According to r2SCAN meta-GGA, amorphous Fe71P17Nb12 (remark: a learned potential made the glass) has a density of 7.382 g/cc, a mean coordination number (MCN) of 12.4, an average nearest-neighbor bond length of 2.619 Å and an energy of formation from the elements of -0.114 eV/atom.